{"formula": "cubic BaSrZrNbO₆", "sg": "F4̄3m", "xc": "PBEsol", "atomic volume [Å^3/atom]": 14}